Calculated properties

Calculations on hexagonal Ti6CrSn2 [P-62m] with r2SCAN yield a magnitude of the spin contribution to the chromium magnetic moment in the presence of SOC of 2.06 μB. Calculations on monoclinic CsRb2NpF6 [C2/m] with r2SCAN yield a magnitude of the spin contribution to the neptunium magnetic moment in the presence of SOC of 3.31 μB and a net spin moment with SOC of 3.88 μB per formula unit. Calculations on tetragonal CaPbCu2F8 [I-4] with r²SCAN+U yield a magnitude of the spin contribution to the copper magnetic moment in the presence of SOC of 0.79 μB. Calculations on monoclinic RbTl2UCl8 [P2/m] with r²SCAN+rVV10 yield a magnitude of the spin contribution to the uranium magnetic moment in the presence of SOC of 1.00 μB and a net spin moment with SOC of 0.93 μB per formula unit. Calculations on cubic Cs2TlWCl6 [Fm-3m] with r²SCAN+U+rVV10 yield a magnitude of the spin contribution to the tungsten magnetic moment in the presence of SOC of 1.87 μB. Calculations on tetragonal W2NiIr9 [P4/mmm] with r2SCAN yield a magnitude of the spin contribution to the nickel magnetic moment in the presence of SOC of 0.75 μB. Calculations on cubic Ta3CrAl2C [Fd-3m] with r2SCAN yield a magnitude of the spin contribution to the chromium magnetic moment in the presence of SOC of 2.33 μB and a net spin moment with SOC of 1.92 μB per formula unit. With r²SCAN+U, we obtain for trigonal Rb3PuV2O8 [P-3m1] a magnitude of the spin contribution to the plutonium magnetic moment in the presence of SOC of 4.19 μB and a net spin moment with SOC of 4.85 μB per formula unit. Calculations on tetragonal NiPd4Pt4 [I4/mmm] with r2SCAN yield a magnitude of the spin contribution to the nickel magnetic moment in the presence of SOC of 1.04 μB, a magnitude of the spin contribution to the palladium magnetic moment in the presence of SOC of 0.20 μB, a magnitude of the spin contribution to the platinum magnetic moment in the presence of SOC of 0.30 μB and a net spin moment with SOC of 2.86 μB per formula unit. Calculations on orthorhombic LuCm3V4O16 [C222] with r2SCAN yield an absolute local spin moment on curium including SOC of 6.23 μB and a net spin moment with SOC of 6.83 μB per formula unit. Calculations on tetragonal LiTlMnI4 [I-4] with r²SCAN+U+rVV10 yield a magnitude of the spin contribution to the manganese magnetic moment in the presence of SOC of 4.56 μB. With r²SCAN+U, we obtain for cubic Cs2UI6 [Fm-3m] a magnitude of the spin contribution to the uranium magnetic moment in the presence of SOC of 1.91 μB. Calculations on trigonal WCrAl [P3m1] with r2SCAN yield a magnitude of the spin contribution to the tungsten magnetic moment in the presence of SOC of 0.57 μB and a magnitude of the spin contribution to the chromium magnetic moment in the presence of SOC of 2.02 μB. With r²SCAN+U, we obtain for Ca2BiFeO6 [C2/m] a magnitude of the spin contribution to the iron magnetic moment in the presence of SOC of 3.95 μB. Calculations on tetragonal HfCo2Zn [P4/mmm] with r2SCAN yield a magnitude of the spin contribution to the cobalt magnetic moment in the presence of SOC of 1.06 μB. Calculations on CrTeS4 [P2/m] with r²SCAN+rVV10 yield a magnitude of the spin contribution to the chromium magnetic moment in the presence of SOC of 2.54 μB and a magnitude of the spin contribution to the sulfur magnetic moment in the presence of SOC of 0.14 μB. Calculations on triclinic BaCuHg2F8 [P-1] with r2SCAN yield a magnitude of the spin contribution to the copper magnetic moment in the presence of SOC of 0.74 μB. With r²SCAN+U, we obtain for monoclinic CrSnO4 [P21/c] a magnitude of the spin contribution to the chromium magnetic moment in the presence of SOC of 1.84 μB and a net spin moment with SOC of 2.00 μB per formula unit. With r2SCAN, we obtain for tetragonal Ce2BiON [I-4m2] a magnitude of the spin contribution to the cerium magnetic moment in the presence of SOC of 0.38 μB. With r2SCAN, we obtain for tetragonal PbFePa2O8 [I-4] a magnitude of the spin contribution to the iron magnetic moment in the presence of SOC of 3.79 μB and a net spin moment with SOC of 4.56 μB per formula unit. Calculations on Mn2Te3O8 [C2/c] with r²SCAN+U yield a magnitude of the spin contribution to the manganese magnetic moment in the presence of SOC of 4.17 μB. Calculations on trigonal LiTl3Mn2Cl9 [P-3m1] with r²SCAN+U yield a magnitude of the spin contribution to the manganese magnetic moment in the presence of SOC of 4.19 μB and a net spin moment with SOC of 9.00 μB per formula unit. Calculations on hexagonal CeCoSnH2 [P63/mmc] with r2SCAN yield a magnitude of the spin contribution to the cerium magnetic moment in the presence of SOC of 0.78 μB and a magnitude of the spin contribution to the cobalt magnetic moment in the presence of SOC of 0.48 μB. Calculations on monoclinic PbMn2Br6 [C2/m] with r²SCAN+U+rVV10 yield a magnitude of the spin contribution to the manganese magnetic moment in the presence of SOC of 4.57 μB. Calculations on monoclinic PtCrSe4 [C2/m] with r²SCAN+rVV10 yield a magnitude of the spin contribution to the chromium magnetic moment in the presence of SOC of 2.78 μB. Calculations on SrPaCl6 [R-3] with r²SCAN+rVV10 yield a magnitude of the spin contribution to the protactinium magnetic moment in the presence of SOC of 0.86 μB and a net spin moment with SOC of 0.93 μB per formula unit. With r²SCAN+rVV10, we obtain for MnTaSe4 [P2/m] a magnitude of the spin contribution to the manganese magnetic moment in the presence of SOC of 3.70 μB, a magnitude of the spin contribution to the tantalum magnetic moment in the presence of SOC of 0.16 μB and a net spin moment with SOC of 3.79 μB per formula unit. With r²SCAN+rVV10, we obtain for monoclinic K2MnU2Te6 [C2/m] a magnitude of the spin contribution to the manganese magnetic moment in the presence of SOC of 4.47 μB, a magnitude of the spin contribution to the uranium magnetic moment in the presence of SOC of 2.11 μB and a net spin moment with SOC of 8.82 μB per formula unit. Calculations on orthorhombic TiTaB [Cmcm] with r2SCAN yield a magnitude of the spin contribution to the titanium magnetic moment in the presence of SOC of 0.56 μB and a net spin moment with SOC of 0.88 μB per formula unit. Calculations on Na2Cr2SnSe6 [C2/m] with r2SCAN yield a magnitude of the spin contribution to the chromium magnetic moment in the presence of SOC of 2.91 μB. With r²SCAN+U+rVV10, we obtain for Cs4CuSb2Cl12 layered double perovskite a magnitude of the spin contribution to the copper magnetic moment in the presence of SOC of 0.41 μB. Calculations on monoclinic Rb3TlPa2Se6 [C2/m] with r²SCAN+rVV10 yield a magnitude of the spin contribution to the protactinium magnetic moment in the presence of SOC of 0.86 μB.